Computed values

Ge2BiSb3Te8 in Cm; HSE06@PBE (remark: doubtful: the step to a band edge, which was taken from another method's bands, may not hold here); theoretical bandgap energy: 0.35 eV